mBEEF run on In3Al2As3Sb2 (Imm2) (remark: doubtful: it includes the strain energy of another functional's geometry) finished: formation energy = -0.33 eV atom⁻¹
PBEsol run on PdRh2Ru (R-3m) finished: formation energy = 0.02 eV atom⁻¹